Compound & System & Functional & Calculated band gap [eV] \\
\hline
CdSe & (10-10) thin film, ~8 Å thick & hybrid DFT (HSE06) & 2.19 \\